According to r2SCAN+rVV10, the reaction O-H* + HfCpCl3 → O-Hf(C5H5)Cl2* + HCl (HfCpCl3 = trichloro(cyclopentadienyl)hafnium) at a full inhibitor layer of aniline (bound by aniline + OH* → C6H6N* + H2O; 4.2 per nm²), less one molecule per cell, on a-HfO2 with a surface OH coverage of 6.7 per nm² (1.19 nm² cell) (remark: not checked against measurements; from a constrained structure, not a true saddle; one patch of a glass that a learned potential made; the true top may be higher) has a TS energy relative to separated reactants of 0.29 eV, an activation energy Ea referenced to the adsorbed state of 1.07 eV and a transition-state destabilization by the inhibitor (positive if raised), inhibited minus uninhibited surface at their respective best sites of 1.49 eV.
At the transition-state theory on optB88-vdW//r2SCAN+rVV10 level, MoCl5 adsorbed on a full inhibitor layer of (3-aminopropyl)triethoxysilane (bound by APTES → SiC7H18NO2* + C2H5O*; 1.3 per nm²) on bare W(110) (1.48 nm² cell, gas at 10 Pa) (remark: not checked against measurements; the adsorbed precursor is ionized, so this holds only at about one per cell; the reference layer relaxed to a lower form; with estimated vibrations) shows a base-10 logarithm of the equilibrium fractional coverage of the intact adsorbate at 400 °C, without reactions of 0.0.
According to r2SCAN+rVV10, the reaction Hf(MeCp)2Me2 → Hf(MeCp)Me2* + MeCp* (Hf(MeCp)2Me2 = dimethylbis(methylcyclopentadienyl)hafnium) on Cu(111) (clean surface) (1.48 nm² cell) (remark: not checked against measurements) has a ΔE_rxn (separated reactants → adsorbed products, surface annealed) of -1.25 eV.
At the r2SCAN+rVV10 level, tetrakis(dimethylamido)hafnium adsorbed on a full inhibitor layer of 1-octanethiol (bound by OctSH → C8H17S* + ½ H2; 5.7 per nm²), less one molecule per cell, on Ru(0001) (clean surface) (1.57 nm² cell) (remark: not checked against measurements; the reference layer relaxed to a lower form) shows an adsorption energy of the intact molecule, negative when bound of -0.62 eV.
According to r2SCAN+rVV10, bis(ethylcyclopentadienyl)ruthenium adsorbed on a full inhibitor layer of benzaldehyde (bound by benzaldehyde → benzaldehyde*; 2.2 per nm²) on bare TiN(100) (1.78 nm² cell) (remark: not checked against measurements) has an adsorption energy of the intact molecule, negative when bound of -0.88 eV.
At the transition-state theory on r2SCAN+rVV10 level, the reaction N-H* + Hf(MeCp)2Me(OMe) → N-Hf(MeCp)2Me* + MeOH (Hf(MeCp)2Me(OMe) = methoxo(methyl)bis(methylcyclopentadienyl)hafnium) on NH2-functionalized α-cristobalite SiO2(101) (4.9 groups nm⁻²) (1.63 nm² cell, gas at 10 Pa) (remark: this method missed its lab check on sticking probabilities; the slab has a lower form; the surface is metastable, as it has a lower form) shows a kB T² d ln k/dT for the reaction from the adsorbed state at 250 °C of 1.16 eV, a base-10 logarithm of the Arrhenius A factor for reaction from the adsorbed precursor state in s⁻¹ at 250 °C of 10.0, a log10 of the first-order rate constant for reaction of the adsorbed species, in s⁻¹, at 250 °C of -1.2, a log10(k_rev/s⁻¹) at 250 °C of 12.9 and a log10 γ (γ = reaction probability per collision) at 250 °C of -11.6.